Calculated properties

vdW-DF-C09 gives PbReO3 in P6_3mc, hexagonal a density of states within about 0.2 eV of the Fermi level of 0.439 states/eV per atom.
DFT (PBE) gives CoPdGe2 in Pmn21 a density of states within about 0.2 eV of the Fermi level of 0.369 states/eV per atom.